Simulation summary

Ba2HfPtO6 in Fm-3m, #225 / DFT (PBEsol) / Hill shear modulus: 98.94 GPa / modulus of elasticity (Hill average): 250.7 GPa / elastic modulus C11: 362.2 GPa / elastic modulus C12: 87.56 GPa / elastic modulus C44: 79.25 GPa
CdSiCl6 in R-3, #148 / PET-MAD-S 1.6+D3(BJ) (machine-learned potential) / Hill shear modulus: 21.09 GPa / modulus of elasticity (Hill average): 53.67 GPa / elastic modulus C11: 64.20 GPa / elastic modulus C12: 20.59 GPa / elastic modulus C13: 26.25 GPa / elastic modulus C33: 82.93 GPa
Ti4WIn3 in P4/mmm / PET-OMat-S (machine-learned potential) / Hill shear modulus: 49.44 GPa / modulus of elasticity (Hill average): 127.8 GPa / elastic modulus C11: 166.4 GPa / elastic modulus C12: 80.76 GPa / elastic modulus C13: 84.88 GPa / elastic modulus C33: 110.9 GPa
Ti2Pt2SnSi in R3m, #160 / PET-OMat-S (machine-learned potential) / Hill shear modulus: 62.68 GPa / modulus of elasticity (Hill average): 164.6 GPa / elastic modulus C11: 234.4 GPa / elastic modulus C12: 106.3 GPa / elastic modulus C13: 96.81 GPa / elastic modulus C33: 252.7 GPa
Mg3In2Se6 in R3 / PET-OMat-S+D3(BJ) (machine-learned potential) / Hill shear modulus: 14.62 GPa / modulus of elasticity (Hill average): 38.32 GPa / elastic modulus C11: 52.52 GPa / elastic modulus C12: 26.87 GPa / elastic modulus C13: 20.00 GPa / elastic modulus C33: 64.12 GPa
RbScCdF6 in P312 / PET-MAD-S 1.6 (machine-learned potential) / Hill shear modulus: 12.25 GPa / modulus of elasticity (Hill average): 32.50 GPa / elastic modulus C11: 62.65 GPa / elastic modulus C12: 39.18 GPa / elastic modulus C13: 19.83 GPa / elastic modulus C33: 30.16 GPa
TaWZr2C4 in P2/m, #10 / PET-OMat-S (machine-learned potential) / Hill shear modulus: 183.1 GPa / modulus of elasticity (Hill average): 448.0 GPa / ν_VRH: 0.224 / longitudinal sound speed in the polycrystalline material: 7.005 km/s / transverse wave speed cT in a polycrystalline solid: 4.180 km/s / elastic Debye temperature θD: 605.1 K
Ba4BiCl5 in Immm, #71 / MACE-MPA-0 (machine-learned potential) / Hill shear modulus: 12.17 GPa / modulus of elasticity (Hill average): 31.10 GPa / ν_VRH: 0.278 / longitudinal sound speed in the polycrystalline material: 3.174 km/s / transverse wave speed cT in a polycrystalline solid: 1.759 km/s / elastic Debye temperature θD: 171.3 K